Calculated properties

When the (010) surface of Cu₂GeS₂Se (Imm2, no. 44) (11.2 Å film) is calculated with HISS, the theoretical band gap is 1.19 eV. We ran r2SCAN meta-GGA on the (11-20) surface of Ta₃W₂Mo (P3m1, no. 156) (9.1 Å film) (remark: doubtful) and found that its density of states within about 0.2 eV of the Fermi level is 0.758 states/eV per atom. When a neutral Sn antisite on the Se site (Sn_Se) (site 1 of 2) in Sn₅GeSe₆ (C2/m, no. 12) (36-atom cell, from the pure elements) is calculated with r2SCAN meta-GGA (remark: doubtful: the cell's symmetry or starting geometry may have kept it from a lower structure), the formation energy is 1.63 eV. When the (110) surface of Pb₃Sn₂S₄Se (I4mm, no. 107) (11.7 Å film) is calculated with PET-OMAD-S (machine-learned potential), the surface energy is 0.18 J/m². We ran DFT (PBEsol) on a (100) thin film of Ta₂WMn (about 9 Å thick ({110} on the underlying cubic axes), with Cu for the outermost Mn) and found that its work function is 4.67 eV. We ran DFT (PBEsol) on a neutral C vacancy (V_C) (next to 3 Hf and 3 Ti) in HfTi₄Al₂C₃ (R-3m, no. 166) (40-atom cell, from the pure elements) and found that its formation energy is 2.54 eV. When Cu substituting for Li in Li2MgIn (Fm-3m) (1 in 16) is calculated with r2SCAN meta-GGA, the density of states within about 0.4 eV of the Fermi level is 0.264 states/eV per atom. We ran evGW0@r2SCAN on N on the O site (N_O) (site 5 of 5) in MgZrTiO₅ (Cmc2₁, no. 36) (10% N) and found that its theoretical widest gap near the Fermi level is 2.565 eV and its theoretical gap between filled and empty levels is 2.565 eV. We ran r2SCAN meta-GGA on the (100) surface of CsMgBi (P4/nmm) (7.5 Å film) and found that its ionization energy is 3.27 eV. We ran r2SCAN meta-GGA on the (100) surface of Y₃Ni₂Si₂ (Immm, no. 71) (8.0 Å film) and found that its mean distance to the nearest neighbour is 2.527 Å, its distance between the film's outermost nuclei is 6.108 Å and its shortest distance between two atoms is 2.235 Å. We ran r2SCAN meta-GGA on FeF₂ (iron(II) fluoride) (C2/m, no. 12) (remark: not the ground state) and found that its density of states within about 0.2 eV of the Fermi level is 0.450 states/eV per atom, its spin polarisation near the Fermi level is -100 % and its largest spin moment on one atom is 3.728 μB. Measurements on FeF2 (P42/mnm) find an ordered moment of 4 μB (for Fe, 23 K). When the (100) surface of BaMnIrAs₂ (I-4m2, no. 119) (7.9 Å film) is calculated with HSE06 hybrid DFT (remark: not the ground state; doubtful), the spin polarisation near the Fermi level is 10.70 %. When Sc₈Sn₂Se₃S₃ (C2/m, no. 12) is calculated with r2SCAN+SOC, the density of states within about 0.4 eV of the Fermi level is 0.446 states/eV per atom. When AuAgIn₄ (P4/mmm, no. 123) is calculated with OFR2 (remark: doubtful: it includes the strain energy of another functional's geometry), the formation energy is -0.18 eV per atom. We ran HSE06 hybrid DFT on the (010) surface of In₄AlN₅ (Cm, no. 8) (5.1 Å film) and found that its theoretical smallest direct gap is 1.430 eV. We ran r2SCAN meta-GGA on Ba₅SrLu₄O₁₀Te₂ (I4mm, no. 107) and found that its formation energy is -3.22 eV per atom.